Calculated properties

At the r2SCAN+rVV10 level, Br8Ga2LiRb in No. 148 shows an energy separation between the two highest valence bands of 0.00 eV.
According to r2SCAN, YbB2 in P6/mmm has a B-site Vzz of 0.54 ×10²¹ V/m², a ηQ(B) of 0.00, a modulus of the boron nuclear quadrupole coupling e²Qq/h of 0.534 MHz and a frequency of the uppermost B NQR line of 0.267 MHz.
At the r2SCAN+rVV10 level, C12H11NO3S2 in No. 4 shows a mh* (∥ b) of 40 mₑ.
At the r2SCAN level, Ag6LaY2 in No. 191 (remark: metallic, and in good metals electrons carry most of the heat) shows a B/G of 3.69, a longitudinal wave velocity of 3.44 km s⁻¹, a transverse acoustic velocity of 1.53 km s⁻¹, a mean sound velocity vm of 1.73 km s⁻¹, a Debye temperature TD of 181 K and a theoretical minimum κL of 0.45 W m-1 K-1.
At the r2SCAN level, Ni3Se8 in No. 148 shows a d ln M/d ln V of 1.09 and an inverse volume compressibility of 62.0 GPa.
According to r2SCAN+rVV10, Y4AgTe3 in Cmmm has a rigidity modulus of 26.8 GPa, a modulus of elasticity in tension of 70.5 GPa, a lateral contraction ratio ν of 0.31, a theoretical density of 6.19 g/cc, an inverse volume compressibility of 63.4 GPa and a universal anisotropy factor AU of 3.2.
At the r2SCAN level, BaInMg2 in No. 129 shows an imaginary part of the interband dielectric function at 3 eV of 8.0 and an imaginary part of the interband dielectric function at 5 eV of 2.4.
According to r2SCAN, Cl6Cs2LiSb in No. 225 has a non-SOC r2SCAN band gap of 3.25 eV.
According to r2SCAN, Ir6PuSi4 in No. 187 has a net magnetization of 0.00 μ_B/atom.
According to r2SCAN + spin-orbit coupling, In3Ta3O6(BO3)2 in P-62m has a hole-band spin splitting of 0.00 meV and a SOC-induced conduction-band spin splitting of 0.00 meV.
According to r2SCAN shifted to the HSE06 gap, Ba2PdH4 in Pnma has a theoretical energy difference ΔE (absorption onset minus band gap) of 0.12 eV, a lowest photon energy with direct absorption coefficient α_dir ≥ 10 μm⁻¹ of 2.57 eV, an α at 589 nm (direct transitions only) of 0.00 per μm and a η_max of an ideal 0.5 μm thick solar cell (direct transitions only) of 12.4 %.
At the r2SCAN level, Ba2CuPPd6 in No. 166 shows a lightness (L*) of 75, an a* value of -2, a b* value of -5 and a C* (CIELAB color) of 5.
At the r2SCAN level, Ir2Sn2Sr in No. 129 shows a Sr-site Vzz of 1.94 ×10²¹ V/m², a ηQ(Sr) of 0.00, a modulus of the strontium nuclear quadrupole coupling e²Qq/h of 14.3 MHz and a frequency of the uppermost Sr NQR line of 2.38 MHz.
According to r2SCAN + spin-orbit coupling, C15H10Cl2N4O2 in No. 2 has a hole-band spin splitting of 0.00 meV, an α (VB spin splitting) of 0.00 eV Å, a SOC-induced conduction-band spin splitting of 0.00 meV and a conduction-band spin-splitting constant α of 0.00 eV Å.
According to r2SCAN, Hf2Nb2TaTi4 in No. 2 has an E_f of 0.07 eV atom⁻¹.
At the r2SCAN+rVV10 level, C18H20Cd2N10O12 in No. 2 shows a number of electrons in occupied 4d states per Cd atom of 10, a centroid of the occupied Cd 4d PDOS (E_VBM = 0) of -6.07 eV, a number of electrons in occupied 2p states per C atom of 2.4, a centroid of the occupied C 2p PDOS (E_VBM = 0) of -5.49 eV, a number of electrons in occupied 2p states per O atom of 4.8 and a centroid of the occupied O 2p PDOS (E_VBM = 0) of -3.02 eV.
At the r2SCAN level, Eu2H4Li in No. 139 shows a number of electrons in occupied 5d states per Eu atom of 1.6, a centre of gravity of the occupied Eu 5d states with respect to the Fermi energy of -3.45 eV, a number of electrons in occupied 4f states per Eu atom of 6.9, a centre of gravity of the occupied Eu 4f states with respect to the Fermi energy of -0.66 eV, a number of electrons in occupied 1s states per H atom of 1.2 and a centre of gravity of the occupied H 1s states with respect to the Fermi energy of -4.85 eV.
At the r2SCAN+rVV10 level, RhSeBr in C2/m shows an effective mass of electrons of 0.50 mₑ.
At the r2SCAN level, trigonal F6GeK2 shows an energy separation between the two highest valence bands of 0.00 eV.
According to r2SCAN+rVV10, Sr4Pd2Bi5 in P2/m has a real part ε1 of the complex permittivity for 633 nm light of -0.11 and an imaginary part of the relative permittivity at 633 nm of 11.
At the r2SCAN+U level, Ba4Cu6La2O13 in No. 69 shows a largest local spin moment inside an integration sphere of 0.59 Bohr magnetons and an energy difference E_non-AM − EAM between the most stable non-altermagnetic and altermagnetic orders of -15 meV per magnetic atom.
According to r2SCAN, CaSbF5 in C2/c has a mean Bader atomic volume of calcium of 12.2 Å³, a mean Bader atomic volume of antimony of 16.3 Å³ and a mean Bader atomic volume of fluorine of 18.0 Å³.
At the r2SCAN+rVV10 level, BaAgSb in P63/mmc shows a number of electrons in occupied 5p states per Sb atom of 4.6 and a centroid of the occupied Sb 5p PDOS (E_VBM = 0) of -2.31 eV.
According to HSE06, CuC2O2N2H10Cl2 in No. 2 has a largest magnitude of the magnetisation integrated over one Cu-centred atomic sphere of 0.69 Bohr magnetons.
At the r2SCAN level, Al6NbV in No. 123 shows a mean atoms-in-molecules (AIM) charge on Nb of -0.64 e, a mean atoms-in-molecules (AIM) charge on V of -0.03 e and a mean atoms-in-molecules (AIM) charge on Al of 0.11 e.
According to r2SCAN+rVV10, C8HKN4O2 in P21/c has a K-site Vzz of 0.33 ×10²¹ V/m², a ηQ(K) of 0.80, a modulus of the potassium nuclear quadrupole coupling e²Qq/h of 0.475 MHz, a frequency of the uppermost K NQR line of 0.261 MHz, a H-site Vzz of 3.29 ×10²¹ V/m² and a ηQ(H) of 0.13.
At the r2SCAN level, Y3RhPd2In3 in P-62m shows a ⟨ε2^inter⟩ (800–2500 nm) of 33.
At the r2SCAN level, Ni3Sb2 in No. 72 shows a free-carrier plasma frequency of 3.81 eV, an rms band velocity at the Fermi level of 4.57 ×10⁵ m/s, a ρλ of 17.1 ×10⁻¹⁶ Ω m², a min. plasma freq. of 3.55 eV, a max. plasma freq. of 4.12 eV and a ρλ product along the best axis of 15.4 ×10⁻¹⁶ Ω m².
At the r2SCAN+U level, IrMnO6Sc in No. 163 shows a number of electrons in occupied 3d states per Mn atom of 4.8, a centre of gravity of the occupied Mn 3d states with respect to the Fermi energy of -4.50 eV, a number of electrons in occupied 3d states per Sc atom of 1.2, a centre of gravity of the occupied Sc 3d states with respect to the Fermi energy of -3.88 eV, a number of electrons in occupied 5d states per Ir atom of 6.3 and a centre of gravity of the occupied Ir 5d states with respect to the Fermi energy of -4.67 eV.
At the r2SCAN level, AuPtSn2Sr in No. 129 shows a σ_abs/V for a small spherical nanoparticle in water at λ = 400–700 nm of 27 μm²/μm³ and a σ_abs/V for a small spherical nanoparticle in water at λ = 700–1350 nm of 6.0 μm²/μm³.
According to r2SCAN, InMg4Ni in No. 71 has a (ρλ)_max (worst transport axis) of 24.9 ×10⁻¹⁶ Ω m².
At the r2SCAN level, Cu5Y4Zr in No. 123 shows a TMF of 97 K, a paramagnetic Curie–Weiss temperature of 97 K and a spin-wave bandwidth of 137 meV.